- CaZrCu2 [P4/mmm], neutral Ca-on-Zr antisite, 32-atom cell, from the pure elements: PBEsol defect formation energy 0.32 eV
- BaSi2 [P6/mmm], neutral Ba_i, 36-site supercell, μ_Ba at the Ba-rich limit: r2SCAN+SOC (remark: doubtful: it includes the strain energy of another functional's geometry) defect formation energy 3.22 eV
- Ir7Nb5 [Pmm2], neutral V_Nb (site 3 of 3), 24-site supercell, μ_Ir at the Ir-rich limit: HSE06 (remark: doubtful: it includes the strain energy of another functional's geometry) defect formation energy 2.24 eV
- Co2Fe3 [I4/mmm], neutral V_Fe (next to 4 Co and 4 Fe), 25-site supercell, μ_Fe at the Fe-rich limit: r2SCAN defect formation energy 2.54 eV
- AlAs2B [R3m], neutral V_Al (site 2 of 2), supercell size: 72 atoms, reference: pure elements: PBEsol (remark: doubtful) defect formation energy 0.83 eV
- Co4O8Sr [R-3m], neutral V_Co (site 1 of 2), supercell size: 26 atoms, reference: pure elements: r2SCAN defect formation energy 6.18 eV
- Hg4SSeTe2 [I-42m], neutral Hg_S, supercell size: 32 atoms, reference: pure elements: r2SCAN+D3(BJ) defect formation energy 1.94 eV
- CoPt3Si4Zr2 [P-4m2], neutral V_Zr, supercell size: 40 atoms, reference: pure elements: PBEsol defect formation energy 3.91 eV
- PdSbZr [Pnma], neutral Zr_Pd, supercell size: 24 atoms, reference: pure elements: r2SCAN+SOC (remark: doubtful: it includes the strain energy of another functional's geometry) defect formation energy 1.19 eV
- CaAg2Si2 [I4/mmm], neutral Ca vacancy, 25-atom cell, from the pure elements: HSE06 (remark: doubtful: it includes the strain energy of another functional's geometry) defect formation energy 3.91 eV
- MgSn2Y [I4/mmm], neutral V_Mg, supercell size: 36 atoms, reference: pure elements: r2SCAN (remark: doubtful) defect formation energy 0.28 eV
- CN2Nb3 [Cmc21], neutral V_Nb (next to 1 C and 5 N), supercell size: 24 atoms, reference: pure elements: PBEsol defect formation energy 3.29 eV
- Y8C4Bi [C2/m], neutral C vacancy (site 2 of 2), 26-atom cell, from the pure elements: vdW-DF (remark: doubtful: it includes the strain energy of another functional's geometry) defect formation energy 1.72 eV
- CsAgAu2Se2 [C2/m], neutral Cs vacancy, 36-atom cell, from the pure elements: HSE06 (remark: doubtful: it includes the strain energy of another functional's geometry) defect formation energy 3.61 eV
- Cu4IrNb [F-43m], neutral Nb_Cu, supercell size: 24 atoms, reference: pure elements: r2SCAN+SOC defect formation energy 1.69 eV
- SScZr [P4/nmm], neutral Sc_S, supercell size: 24 atoms, reference: pure elements: PET-OMAD-S (machine-learned potential) defect formation energy 5.24 eV
- Ca2Ga4Pt3Rh [P-4m2], neutral C_i, supercell size: 30 atoms, reference: pure elements: PET-MAD-S 1.6 (machine-learned potential) defect formation energy 2.88 eV
- I6In2KY [R3], neutral V_In (site 2 of 2), supercell size: 30 atoms, reference: pure elements: PBEsol defect formation energy 0.87 eV
- Mo2S8SnW [P3m1], neutral O_i, supercell size: 36 atoms, reference: pure elements: HSE06 (remark: doubtful: it includes the strain energy of another functional's geometry) defect formation energy -0.21 eV
- AlCV2 MAX phase, neutral C_Al, supercell size: 32 atoms, reference: pure elements: PBEsol defect formation energy 4.24 eV
- BiGa2Ge [I-42d], neutral V_Ge, supercell size: 32 atoms, reference: pure elements: r2SCAN (remark: doubtful: it includes the strain energy of another functional's geometry) defect formation energy 1.92 eV
- Ge6SSe4Te [P3m1], neutral S-on-Se antisite (site 4 of 4), 36-atom cell, from the pure elements: LDA (remark: doubtful: it includes the strain energy of another functional's geometry) defect formation energy -0.25 eV
- As2CoHfY [P63mc], neutral As_Hf, supercell size: 30 atoms, reference: pure elements: PBEsol defect formation energy 2.72 eV
- CuO4Se [C2/c], neutral V_Cu, supercell size: 36 atoms, reference: pure elements: PET-OMat-S (machine-learned potential) defect formation energy 2.94 eV